Y2ZrGe2 [P4/mbm]
functional: r2SCAN
formation energy: -0.85 eV/atom

Y5NiIr4 [P4/mmm]
functional: r2SCAN
formation energy: -0.76 eV/atom

Ni2FeTe3 [P21/m]
functional: r²SCAN+rVV10
formation energy: -0.15 eV/atom

Y5Pd2Zn [I4/mcm]
functional: r2SCAN
formation energy: -0.54 eV/atom

NaAgZrS3 [P21/m]
functional: r2SCAN
formation energy: -1.32 eV/atom

W2NiIr [Pmm2]
functional: r2SCAN
formation energy: -0.10 eV/atom

Rb4Th2(P2Se6)3 [P-1]
functional: r²SCAN+rVV10
formation energy: -0.90 eV/atom

YPdZnSi2 [I-4m2]
functional: r2SCAN
formation energy: -0.78 eV/atom

Hg2P2O7·2H2O [P-1]
functional: r2SCAN
formation energy: -1.47 eV/atom

Ca2InRh3O8 [R3m]
functional: r2SCAN
formation energy: -1.70 eV/atom

Sc8IrZn2 [C2/m]
functional: r2SCAN
formation energy: -0.38 eV/atom

Cs4SnSiSe6 [Cm]
functional: r²SCAN+rVV10
formation energy: -1.15 eV/atom

NaGdTiO4 [Pbcm]
functional: r2SCAN
formation energy: -3.22 eV/atom

Ba2MnAlTe5 [Cmc21]
functional: r²SCAN+rVV10
formation energy: -1.18 eV/atom

Rb4IO6 [R-3c]
functional: r2SCAN
formation energy: -1.19 eV/atom

Li3MnAl2O6 [P-1]
functional: r²SCAN+U
formation energy: -2.70 eV/atom